First-principles data

formula & space group & case & theory & remark & result \\
\hline
Hf2Ni2GaBi & Fdd2 & - & HISS+SOC & - & calculated width of the largest electronic gap close to EF 0.385 eV; calculated gap between the highest occupied and lowest unoccupied levels 0.385 eV \\
Ga₆PSb₅ & Pmm2, no. 25 & neutral P self-interstitial, 24-atom supercell & DFT (PBEsol) & - & calculated gap between the highest occupied and lowest unoccupied levels 0.000 eV \\
Ag₇In₂Sn & Cm, no. 8 & - & PET-OMat-S (machine-learned potential) & - & formation enthalpy -0.03 eV atom⁻¹ \\
InSn3Bi & P21/m & (010) surface, 6.0 Å film & DFT (PBEsol) & - & electronic DOS in a window of about ±0.2 eV centered on the Fermi energy 0.451 states/eV per atom \\
(110)-oriented V₃Mn₂Co surface & P4/mmm, no. 123 & t_film = 4.0 Å & DFT (PBEsol) & - & mean nearest-neighbor separation 2.280 Å; film thickness (nucleus to nucleus) 1.963 Å; smallest interatomic separation 2.267 Å \\
(110)-oriented RhPt surface & I4₁/amd, no. 141 & t_film = 6.8 Å & OFR2 & doubtful: it includes the strain energy of another functional's geometry & E_surf 2.38 J/m² \\
Ti₃MoSi₄ & Pm, no. 6 & - & OFR2 & - & electronic DOS in a window of about ±0.4 eV centered on the Fermi energy 0.589 states/eV per atom \\
YZrBi & I4/mmm, no. 139 & - & mBEEF & - & electronic DOS in a window of about ±0.2 eV centered on the Fermi energy 0.999 states/eV per atom \\
NaBH3 & P-1 & Li substituting for Na, 1 in 12 & HLE16 & - & calculated width of the largest electronic gap close to EF 6.293 eV; calculated gap between the highest occupied and lowest unoccupied levels 6.293 eV \\
Co₄CuGa₅ & P4/mmm, no. 123 & - & DFT (PBEsol) & - & min. optical phonon freq. at Γ (imag. as negative) 70.13 cm-1 \\
NbNi₇ & P6̄m2, no. 187 & neutral Nb-on-Ni antisite defect (site 3 of 3), 24-atom supercell, Nb-rich conditions & DFT (PBEsol) & - & ΔEf 0.31 eV \\
rubidium hydrogen sulfide (RbHS) & P2₁/m, no. 11 & - & DFT (r2SCAN) & - & calculated width of the largest electronic gap close to EF 3.738 eV; calculated gap between the highest occupied and lowest unoccupied levels 3.738 eV \\
(110)-oriented B2 LaAg surface & - & t_film = 8.0 Å & DFT (PBEsol) & - & workfunction 3.01 eV \\
MgRhCo₂C & P4/mmm, no. 123 & neutral C-on-Co antisite defect, 30-atom supercell & DFT (r2SCAN) & doubtful: the cell isn't fully relaxed & electronic DOS in a window of about ±0.4 eV centered on the Fermi energy 0.513 states/eV per atom; spin polarization near the Fermi level -25.66 %; net spin magnetisation per cell 10.72 μB; maximum site-projected spin moment 1.500 μB \\
FeCoPI & Pmm2 & - & rev-vdW-DF2 & - & formation enthalpy -0.11 eV atom⁻¹ \\
sodium orthotitanate (Na₄TiO₄) & P1̄, no. 2 & neutral Na vacancy (site 1 of 4), 36-atom supercell & DFT (PBEsol) & - & net spin magnetisation per cell 1 μB; maximum site-projected spin moment 0.162 μB \\
(100)-oriented YAu₂Ga₂ surface & I4/mmm, no. 139 & t_film = 6.0 Å & hybrid DFT (HSE06) & - & electronic DOS in a window of about ±0.2 eV centered on the Fermi energy 0.548 states/eV per atom \\
BaRh4O8 & R-3m & S substituting for O (site 1 of 2), 1 in 16 & DFT (r2SCAN) & - & substitution energy 0.85 eV \\
YPSe₄ & P1̄, no. 2 & - & HLE17 & doubtful & direction-averaged hole mass mh (harmonic mean) 1.651 m0 \\
TiRuP & P31m, no. 157 & As dopant on a P site (next to 6 Ru and 3 Ti), sublattice concentration 1/9 & DFT (r2SCAN) & - & electronic DOS in a window of about ±0.4 eV centered on the Fermi energy 0.601 states/eV per atom \\
InAl₂BN₄ & P4̄2m, no. 111 & neutral Al vacancy, 64-atom supercell & r2SCAN+D4 & - & net spin magnetisation per cell 3 μB; maximum site-projected spin moment 0.409 μB \\
lutetium oxyselenide (Lu₂O₂Se) & P3̄m1, no. 164 & (112̄0) surface plane, t_film = 5.6 Å & DFT (PBEsol) & - & electron affinity χ 2.71 eV \\
(101̄0)-oriented Co₂Ni₂Cu surface & P3̄m1, no. 164 & t_film = 4.3 Å & PBEsol+SOC & - & electronic DOS in a window of about ±0.2 eV centered on the Fermi energy 1.290 states/eV per atom; maximum site-projected spin moment 1.882 μB; largest magnitude of the atomic orbital moment μL 0.113 μB \\
Cu3Au-type PdCu₃ & - & Au dopant on a Cu site, 3.7% Au doping & r2SCAN+SOC & - & electronic DOS in a window of about ±0.4 eV centered on the Fermi energy 0.342 states/eV per atom \\